| Formula | Space group | Case | Theory | Remark | Electronic band gap from the PBE functional revised for solids (PBEsol) [eV] |
|---|---|---|---|---|---|
| hexagonal LaCo4B | P6/mmm, hexagonal | compare: mixture | PBEsol | - | 0.00 |
| orthorhombic Fr4SrCdPo4 | I222, orthorhombic | compare: mixture | PBEsol | - | 1.06 |
| rock-salt HfC | Fm-3m | compare: elements | PBEsol | - | 0.00 |
| tetragonal Ti2B | I4/mcm, tetragonal | compare: mixture | PBEsol | - | 0.00 |
| hexagonal ThNi2Ir3 | P6/mmm, hexagonal | compare: mixture | PBEsol | - | 0.00 |
| tetragonal Dy2ScGe2 | P4/mbm, tetragonal | compare: mixture | PBEsol | 4f levels left out | 0.00 |
| rhombohedral TiRu3O6 | R3, rhombohedral | compare: mixture | PBEsol | - | 0.00 |